LaI2F (space group R3m) by r²SCAN+rVV10 shifted to the HSE06 gap → refractive index at 589 nm (across c) 2.14, refractive index at 589 nm (along c) 2.20
Ba₂Sn₃Bi₄ (space group P-1, triclinic) by r²SCAN+rVV10 → elastic constant (C24) -3.8 GPa, elastic constant (C25) -0.3 GPa, elastic constant (C26) 0.4 GPa, elastic constant (C34) 1.8 GPa, elastic constant (C35) 1.3 GPa, elastic constant (C36) 0.3 GPa
ordered Mg₀.₅Zn₀.₅Se (space group P3m1, trigonal) by r2SCAN → volume 22.5 Å³ per atom
YGaSi (space group P6₃/mmc, hexagonal) by r2SCAN → unscreened plasma energy of free electrons 2.87 eV, least unscreened plasma energy over polarisations 2.45 eV, lowest plasmon 15.09 eV, plasmonic quality −ε1/ε2 at 633 nm 0.22, sunlight absorbed by an opaque piece 41 %, daylight through a 10 nm film 23 %
Ca₂MgNi₁₆ (space group R3m, rhombohedral) by r2SCAN → volume 12.6 Å³ per atom
Ag₈Au₂Sn (space group C2/m, monoclinic), 119Sn Mössbauer spectroscopy by r2SCAN → isomer shift against CaSnO3 or SnO2 (Sn) 2.13 mm/s, quadrupole splitting (Sn) 0.28 mm/s, field gradient Vzz (Sn) -3.33 ×10²¹ V/m², field gradient's asymmetry (Sn) 0.27
La5Ru2Pt (space group I4/mcm) by r2SCAN → unscreened plasma energy of free electrons 2.52 eV, least unscreened plasma energy over polarisations 2.33 eV, lowest plasmon 10.82 eV, plasmonic quality −ε1/ε2 at 633 nm 0.20, sunlight absorbed by an opaque piece 37 %, daylight through a 10 nm film 20 %
Mn(SeO₃)₂ (space group P2₁/c, monoclinic) by r²SCAN+U → mean Bader charge (Mn) 2.05 e, mean Bader charge (Se) 2.13 e, mean Bader charge (O) -1.05 e
CaAg₂Al₂ (space group P4/nmm, tetragonal) by r2SCAN → reflectance (450 nm) 62 %, reflectance (550 nm) 73 %, reflectance (633 nm) 72 %, reflectance (650 nm) 72 %
BaGaF₅ (space group C2/c, monoclinic) by r2SCAN → quadrupole coupling size (Ga) 40.8 MHz, highest NQR line (Ga) 22.2 MHz
CsNaTe (space group P4/nmm) by r²SCAN+rVV10 → electron mass (in the ab plane) 0.26 m_e, electron mass (along c) 0.25 m_e
C₂₄H₃₂N₁₀NiO₁₀ (space group P-1, triclinic) by r²SCAN+rVV10 → electrons per atom (filled shells, N 2p) 3.6, band centre from the valence band top (filled shells, N 2p) -5.42 eV, electrons per atom (filled shells, H 1s) 0.6, band centre from the valence band top (filled shells, H 1s) -7.28 eV
NiZn₂Si₂ (space group C2/m, monoclinic) by r2SCAN → colour CIELAB (L*) 81, colour CIELAB (a*) -2, colour CIELAB (b*) -1, colour CIELAB (C*) 2
Er₂RuIn (space group P4/mmm, tetragonal) by r2SCAN → field gradient Vzz (Ru) 5.47 ×10²¹ V/m², field gradient's asymmetry (Ru) 0.00, quadrupole coupling size (Ru) 60.8 MHz, highest NQR line (Ru) 18.3 MHz, field gradient Vzz (In) -2.55 ×10²¹ V/m², field gradient's asymmetry (In) 0.00
Li₂MnSnO₄ (space group I-4m2, tetragonal) by r²SCAN+U → volume 10.4 Å³ per atom
CeGdAs (space group I4/mmm, tetragonal) by r2SCAN → electrons per atom (filled shells, Ce 5d) 2.5, band centre from the Fermi level (filled shells, Ce 5d) -1.86 eV, electrons per atom (filled shells, Ce 4f) 1.2, band centre from the Fermi level (filled shells, Ce 4f) -0.43 eV, electrons per atom (filled shells, Gd 5d) 2.1, band centre from the Fermi level (filled shells, Gd 5d) -2.31 eV